{"compound": "CaGe₂Ir₂", "space_group": "No. 139", "method": "r²SCAN-L", "D(E) averaged from about 0.2 eV below to about 0.2 eV above E_F [states/eV per atom]": 0.649}